Calculated properties

Within r²SCAN0, Be35MoO36 [P3m1] (remark: the magnetic order is undecided) is found to have a magnetic moment of 0.1 μ_B/atom. WO(P₂O₇) [C2/m] was studied in HSE06, where its calculated smallest valence-to-conduction band separation at the same k-point equals 3.62 eV. SiAs₄Se₈ [F4̄3m] was studied in the study of doping limits (r²SCAN+rVV10, against HSE06's band edges), where its CBM energy minus n-type Fermi-level pinning energy equals 0.361 eV and its E_F − E_V at the p-type doping limit equals -0.07 eV. Within HSE06, BaTeS₃ [Pnma] is found to have a calculated band gap of 2.7 eV.